{"compound": "Ac3NpO7", "space_group": "Cmcm", "method": "r²SCAN+U", "μ_0M_s [T]": 0.12}
{"compound": "V3B4", "space_group": "Immm", "method": "r²SCAN", "ωp [eV]": 4.87, "rms Fermi velocity ⟨v_F²⟩^(1/2) [×10⁵ m/s]": 4.51, "ρλ [×10⁻¹⁶ Ω m²]": 9.66, "plasma frequency along the direction where it is lowest [eV]": 4.62, "highest plasma frequency ωp in any direction [eV]": 5.24, "electrical resistivity times electron mean free path (ρ·λ) for transport along the best axis [×10⁻¹⁶ Ω m²]": 8.10}
{"compound": "MoNb3SeS7", "space_group": "R3m", "method": "r²SCAN+rVV10", "avg. Bader vol. (Nb) [Å³]": 12.5, "avg. Bader vol. (Mo) [Å³]": 13.5, "avg. Bader vol. (Se) [Å³]": 23.7, "avg. Bader vol. (S) [Å³]": 22.8}
{"compound": "V2GaN", "space_group": "R-3m", "method": "r²SCAN", "⟨q_Bader⟩(V) [e]": 1.21, "⟨q_Bader⟩(Ga) [e]": -0.66, "⟨q_Bader⟩(N) [e]": -1.75}
{"compound": "Cu4Pd3Mn", "space_group": "I4/mmm", "method": "r²SCAN", "electric field gradient (EFG) Vzz at manganese nuclei [×10²¹ V/m²]": 2.05, "asymmetry parameter of the electric field gradient at Mn": 0.00, "Mn NQCC (absolute value) [MHz]": 16.4, "highest zero-field quadrupole resonance frequency of the Mn nuclei [MHz]": 4.92, "electric field gradient (EFG) Vzz at copper nuclei [×10²¹ V/m²]": 1.74, "asymmetry parameter of the electric field gradient at Cu": 0.36}
{"compound": "HfCs4Te4", "space_group": "I-42m", "method": "r²SCAN+rVV10 shifted to the HSE06 gap", "long-wavelength refractive index": 2.08, "high-frequency dielectric constant": 4.31, "n(589 nm)": 2.23, "long-wavelength Δn": 0.012, "589 nm birefringence": 0.010, "Abbe number": 8.1}
{"compound": "GaSrGe2", "space_group": "P-3m1", "method": "r²SCAN", "ωp [eV]": 1.98, "rms Fermi velocity ⟨v_F²⟩^(1/2) [×10⁵ m/s]": 5.33, "ρλ [×10⁻¹⁶ Ω m²]": 73.3, "plasma frequency along the direction where it is lowest [eV]": 1.42, "highest plasma frequency ωp in any direction [eV]": 2.20, "electrical resistivity times electron mean free path (ρ·λ) for transport along the best axis [×10⁻¹⁶ Ω m²]": 59.6}
{"compound": "In2ZnSe4", "space_group": "Fd-3m", "method": "r²SCAN + SOC", "SOC-induced valence-band spin splitting [meV]": 0.00, "valence-band spin-splitting coefficient α [eV Å]": 0.00, "conduction-band spin splitting [meV]": 0.00, "linear spin-splitting coefficient of the conduction band [eV Å]": 0.00}
{"compound": "SnHfNa2S4", "space_group": "P2/m", "method": "r²SCAN + SOC", "SOC-induced valence-band spin splitting [meV]": 0.00, "valence-band spin-splitting coefficient α [eV Å]": 0.00, "conduction-band spin splitting [meV]": 0.00, "linear spin-splitting coefficient of the conduction band [eV Å]": 0.00}
{"compound": "Ga3MgY4", "space_group": "P4/mmm", "method": "r²SCAN", "ρ × λ (worst axis) [×10⁻¹⁶ Ω m²]": 21.5}
{"compound": "Ir5Ga", "space_group": "Cmmm", "method": "r²SCAN", "450 nm reflectance [%]": 64, "550 nm reflectance [%]": 68, "633 nm reflectance [%]": 68, "650 nm reflectance [%]": 69}
{"compound": "HgScY", "space_group": "P2_1/m", "method": "r²SCAN", "bulk modulus B0 [GPa]": 70}
{"compound": "Y3CBiN", "space_group": "P-3m1", "method": "r²SCAN", "450 nm reflectance [%]": 37, "550 nm reflectance [%]": 42, "633 nm reflectance [%]": 46, "650 nm reflectance [%]": 47}
{"compound": "TiCoPt2", "space_group": "P4/mmm", "method": "r²SCAN", "atomic volume [A^3/atom]": 14.0}
{"compound": "HfAg2Fr2Se4", "space_group": "C222", "method": "r²SCAN+rVV10", "formation energy per atom [eV per atom]": -1.12}
{"compound": "PdCs4As2S8", "space_group": "P-1", "method": "HSE", "computed Eg^dir [eV]": 3.03, "computed energy gap including spin-orbit interaction [eV]": 2.96}
{"compound": "ScPdPtIn", "space_group": "F-43m", "method": "r²SCAN", "remark": "metallic, and in good metals electrons carry most of the heat", "B/G": 3.53, "speed of longitudinal sound waves [km s⁻¹]": 4.28, "speed of sound (transverse waves) [km s⁻¹]": 1.94, "average elastic wave velocity vm [km s⁻¹]": 2.19, "characteristic Debye temperature Θ [K]": 251, "κph,min [W/m·K]": 0.68}
{"compound": "CoCO3", "space_group": "Pnma", "method": "r²SCAN+U", "band gap pressure coefficient [meV/GPa]": -3.6, "computed slope of Eg versus the natural logarithm of volume [eV]": 0.45, "computed change in the smallest direct energy gap per unit volumetric strain [eV]": 0.35, "d ln M/d ln V": 0.06, "bulk modulus −V(∂P/∂V) [GPa]": 125, "measured": "CoCO3 (R-3c): bulk modulus 125 GPa"}
{"compound": "KN2SO2F5", "space_group": "P2_1/m", "method": "r²SCAN+rVV10", "S NQCC (absolute value) [MHz]": 13.3, "highest zero-field quadrupole resonance frequency of the S nuclei [MHz]": 6.65}
{"compound": "CdHPO3", "space_group": "R-3", "method": "r²SCAN", "O 2p orbital occupancy per atom": 5.1, "occupied O 2p band center relative to the valence band maximum [eV]": -2.57}
{"compound": "TaNbW14", "space_group": "Cmmm", "method": "r²SCAN", "Ta 5d partial density of states at the Fermi level per eV per Ta atom": 0.24, "Nb 4d partial density of states at the Fermi level per eV per Nb atom": 0.26, "W 5d partial density of states at the Fermi level per eV per W atom": 0.29}
{"compound": "TiHfAs", "space_group": "P4/nmm", "method": "r²SCAN", "unscreened intraband plasma energy [eV]": 3.90, "lowest bare plasma energy over all polarisations [eV]": 2.55, "lowest-energy plasmon [eV]": 19.57, "αs (opaque sample) [%]": 45, "light transmittance τv of a 10 nm layer [%]": 26, "energy width ΔE of the hyperbolic window [eV]": 0.00}
{"compound": "InSr4P", "space_group": "P4/mmm", "method": "r²SCAN", "ωp [eV]": 1.61, "rms Fermi velocity ⟨v_F²⟩^(1/2) [×10⁵ m/s]": 2.90, "ρλ [×10⁻¹⁶ Ω m²]": 61.3, "plasma frequency along the direction where it is lowest [eV]": 1.50, "highest plasma frequency ωp in any direction [eV]": 1.82, "electrical resistivity times electron mean free path (ρ·λ) for transport along the best axis [×10⁻¹⁶ Ω m²]": 61.2}
{"compound": "Li3NiB2O6", "space_group": "P-1", "method": "r²SCAN+U", "hole mass 8° off [1−10] [m_0]": 13, "hole mass 8° off [11−1] [m_0]": 14}